Simulation summary

YPdCu (space group #12) | DFT-r2SCAN | occupation n_4d per Y atom: 2.0 | Y 4d-band center vs. E_F (occupied states): -2.60 eV | occupation n_4d per Pd atom: 9.4 | Pd 4d-band center vs. E_F (occupied states): -3.31 eV | occupation n_3d per Cu atom: 9.7 | Cu 3d-band center vs. E_F (occupied states): -3.05 eV
Na2Ca3Si3O10 (space group #15) | DFT-r2SCAN | occupation n_3p per Si atom: 0.9 | occupied Si 3p band center relative to the valence band maximum: -3.56 eV | occupation n_2p per O atom: 5.2 | occupied O 2p band center relative to the valence band maximum: -1.96 eV
CaAu6Zn2 (space group P6/mmm) | DFT-r2SCAN | occupation n_5d per Au atom: 9.8 | Au 5d-band center vs. E_F (occupied states): -4.81 eV | occupation n_3d per Zn atom: 10 | Zn 3d-band center vs. E_F (occupied states): -7.61 eV
Rb3Re2NCl10 (space group I4/mmm) | r2SCAN+rVV10 | occupation n_4p per Rb atom: 6.0 | occupied Rb 4p band center relative to the valence band maximum: -9.33 eV | occupation n_5d per Re atom: 4.8 | occupied Re 5d band center relative to the valence band maximum: -3.51 eV | occupation n_2p per N atom: 3.6 | occupied N 2p band center relative to the valence band maximum: -4.51 eV
VWSi4 (space group C2/m) | DFT-r2SCAN | occupation n_3d per V atom: 4.2 | V 3d-band center vs. E_F (occupied states): -1.83 eV | occupation n_5d per W atom: 5.4 | W 5d-band center vs. E_F (occupied states): -3.02 eV | occupation n_3p per Si atom: 2.7 | Si 3p-band center vs. E_F (occupied states): -4.55 eV
La2FeGa2Ge4 (space group I4/mmm) | DFT-r2SCAN | occupation n_4s per Ga atom: 1.2 | Ga 4s-band center vs. E_F (occupied states): -6.23 eV | occupation n_4p per Ga atom: 1.9 | Ga 4p-band center vs. E_F (occupied states): -3.64 eV | occupation n_4s per Ge atom: 1.4 | Ge 4s-band center vs. E_F (occupied states): -8.58 eV
Ni2IrPd (space group #166) | DFT-r2SCAN | occupation n_3d per Ni atom: 8.7 | Ni 3d-band center vs. E_F (occupied states): -2.14 eV | occupation n_5d per Ir atom: 8.0 | Ir 5d-band center vs. E_F (occupied states): -3.74 eV | occupation n_4d per Pd atom: 9.3 | Pd 4d-band center vs. E_F (occupied states): -3.27 eV
RbPtPb2 (space group #63) | DFT-r2SCAN | occupation n_6p per Pb atom: 2.5 | Pb 6p-band center vs. E_F (occupied states): -2.36 eV
Ag(NH3)Br (space group #11) | r2SCAN+rVV10 | occupation n_4d per Ag atom: 9.9 | occupied Ag 4d band center relative to the valence band maximum: -2.33 eV | occupation n_2p per N atom: 4.3 | occupied N 2p band center relative to the valence band maximum: -5.95 eV | occupation n_1s per H atom: 0.5 | occupied H 1s band center relative to the valence band maximum: -7.27 eV
Cs3K2NpO6 (space group #12) | DFT-r2SCAN | occupation n_5p per Cs atom: 5.9 | occupied Cs 5p band center relative to the valence band maximum: -7.82 eV | occupation n_3p per K atom: 6.0 | occupied K 3p band center relative to the valence band maximum: -12.23 eV | occupation n_6d per Np atom: 1.8 | occupied Np 6d band center relative to the valence band maximum: -2.51 eV
Ca2ZnBiSb (space group #36) | r2SCAN+rVV10 | occupation n_3d per Zn atom: 10 | occupied Zn 3d band center relative to the valence band maximum: -7.70 eV | occupation n_6s per Bi atom: 1.8 | occupied Bi 6s band center relative to the valence band maximum: -11.02 eV | occupation n_6p per Bi atom: 4.8 | occupied Bi 6p band center relative to the valence band maximum: -2.21 eV
Ti6FeSi2 (space group #189) | DFT-r2SCAN | occupation n_3d per Ti atom: 3.0 | Ti 3d-band center vs. E_F (occupied states): -1.48 eV | occupation n_3d per Fe atom: 7.0 | Fe 3d-band center vs. E_F (occupied states): -1.93 eV | occupation n_3p per Si atom: 3.2 | Si 3p-band center vs. E_F (occupied states): -3.06 eV
HfTaCu2Ge4 (space group #99) | DFT-r2SCAN | occupation n_4s per Ge atom: 1.3 | Ge 4s-band center vs. E_F (occupied states): -9.33 eV | occupation n_4p per Ge atom: 2.9 | Ge 4p-band center vs. E_F (occupied states): -3.91 eV
C8H20Cu3N2O14P4 (space group #2) | r2SCAN+rVV10 | occupation n_2p per C atom: 3.0 | occupied C 2p band center relative to the valence band maximum: -5.38 eV | occupation n_3p per P atom: 1.3 | occupied P 3p band center relative to the valence band maximum: -5.71 eV | occupation n_2p per O atom: 5.0 | occupied O 2p band center relative to the valence band maximum: -3.54 eV
PaO(OH)Se (space group #11) | DFT-r2SCAN | occupation n_1s per H atom: 0.3 | occupied H 1s band center relative to the valence band maximum: -8.10 eV | occupation n_4p per Se atom: 4.3 | occupied Se 4p band center relative to the valence band maximum: -2.35 eV
C4H10O6Zn (zinc acetate dihydrate) (space group #15) | r2SCAN+rVV10 | occupation n_2p per O atom: 4.9 | occupied O 2p band center relative to the valence band maximum: -3.27 eV
MgIn6Sn2 (space group #164) | DFT-r2SCAN | occupation n_5p per Sn atom: 2.7 | Sn 5p-band center vs. E_F (occupied states): -3.04 eV
Ba3Al2SnSi (space group #44) | DFT-r2SCAN | occupation n_5p per Sn atom: 3.7 | Sn 5p-band center vs. E_F (occupied states): -1.75 eV | occupation n_3p per Si atom: 3.7 | Si 3p-band center vs. E_F (occupied states): -1.74 eV
Zr6Rh16Si7 (space group #225) | DFT-r2SCAN | occupation n_4d per Zr atom: 2.9 | Zr 4d-band center vs. E_F (occupied states): -2.62 eV | occupation n_4d per Rh atom: 8.3 | Rh 4d-band center vs. E_F (occupied states): -3.01 eV | occupation n_3p per Si atom: 2.8 | Si 3p-band center vs. E_F (occupied states): -4.37 eV
C17H19NO2 (space group #2) | r2SCAN+rVV10 | occupation n_2p per C atom: 2.8 | occupied C 2p band center relative to the valence band maximum: -5.11 eV | occupation n_1s per H atom: 0.7 | occupied H 1s band center relative to the valence band maximum: -5.53 eV | occupation n_2p per O atom: 4.1 | occupied O 2p band center relative to the valence band maximum: -4.92 eV
PbHgNpBr6 (space group #163) | r2SCAN+rVV10 | occupation n_6s per Pb atom: 2.0 | occupied Pb 6s band center relative to the valence band maximum: -7.59 eV | occupation n_6p per Pb atom: 1.3 | occupation n_5d per Hg atom: 10 | occupied Hg 5d band center relative to the valence band maximum: -4.53 eV | occupation n_6d per Np atom: 2.1
AgH3F4 (space group #167) | DFT-r2SCAN | occupation n_4d per Ag atom: 10 | occupied Ag 4d band center relative to the valence band maximum: -0.57 eV | occupation n_1s per H atom: 0.3 | occupied H 1s band center relative to the valence band maximum: -7.84 eV | occupation n_2p per F atom: 5.6 | occupied F 2p band center relative to the valence band maximum: -4.42 eV
C5H7O2Tl (space group Iba2) | r2SCAN+rVV10 | occupation n_6s per Tl atom: 1.8 | occupied Tl 6s band center relative to the valence band maximum: -2.78 eV | occupation n_6p per Tl atom: 0.6 | occupied Tl 6p band center relative to the valence band maximum: -3.21 eV | occupation n_1s per H atom: 0.6 | occupied H 1s band center relative to the valence band maximum: -5.04 eV
TlMnInCl4 (space group P21/m) | r2SCAN+U+rVV10 | occupation n_6s per Tl atom: 1.9 | occupied Tl 6s band center relative to the valence band maximum: -3.75 eV | occupation n_6p per Tl atom: 0.8 | occupation n_3d per Mn atom: 5.2 | occupied Mn 3d band center relative to the valence band maximum: -2.99 eV | occupation n_5s per In atom: 1.9
ordered Mg0.5Cd0.5Se (space group #8) | r2SCAN+rVV10 | occupation n_4d per Cd atom: 10 | occupied Cd 4d band center relative to the valence band maximum: -7.53 eV | occupation n_4p per Se atom: 5.3 | occupied Se 4p band center relative to the valence band maximum: -1.72 eV
Zr3NiPt2ZnAl2 (space group #38) | DFT-r2SCAN | occupation n_4d per Zr atom: 3.1 | Zr 4d-band center vs. E_F (occupied states): -2.61 eV | occupation n_3d per Ni atom: 8.9 | Ni 3d-band center vs. E_F (occupied states): -2.17 eV | occupation n_5d per Pt atom: 8.8 | Pt 5d-band center vs. E_F (occupied states): -4.22 eV
Ti3Cu2Au (space group #99) | DFT-r2SCAN | occupation n_3d per Ti atom: 2.9 | Ti 3d-band center vs. E_F (occupied states): -1.47 eV | occupation n_3d per Cu atom: 9.7 | Cu 3d-band center vs. E_F (occupied states): -3.30 eV | occupation n_5d per Au atom: 9.6 | Au 5d-band center vs. E_F (occupied states): -5.51 eV
Tl2ZrSeS2 (space group #11) | r2SCAN+rVV10 | occupation n_6s per Tl atom: 1.8 | occupied Tl 6s band center relative to the valence band maximum: -4.77 eV | occupation n_6p per Tl atom: 1.0 | occupation n_4d per Zr atom: 2.6 | occupation n_4p per Se atom: 4.5 | occupied Se 4p band center relative to the valence band maximum: -2.28 eV
Mn3GeC (space group #221) | DFT-r2SCAN | occupation n_2p per C atom: 3.7 | C 2p-band center vs. E_F (occupied states): -4.64 eV
SrPd3Bi3 (space group P63/m) | r2SCAN+rVV10 | occupation n_4d per Pd atom: 9.4 | Pd 4d-band center vs. E_F (occupied states): -2.97 eV | occupation n_6s per Bi atom: 1.8 | Bi 6s-band center vs. E_F (occupied states): -10.90 eV | occupation n_6p per Bi atom: 3.3 | Bi 6p-band center vs. E_F (occupied states): -2.90 eV
Mn3Sc3S8 (space group #12) | DFT-r2SCAN | occupation n_3d per Mn atom: 5.2 | occupied Mn 3d band center relative to the valence band maximum: -2.85 eV | occupation n_3d per Sc atom: 1.6 | occupation n_3p per S atom: 4.9 | occupied S 3p band center relative to the valence band maximum: -2.69 eV
La2HgS4 (space group #12) | r2SCAN+rVV10 | occupation n_5d per La atom: 1.7 | occupation n_4f per La atom: 0.2 | occupied La 4f band center relative to the valence band maximum: -0.94 eV | occupation n_5d per Hg atom: 9.9 | occupied Hg 5d band center relative to the valence band maximum: -6.39 eV | occupation n_3p per S atom: 4.8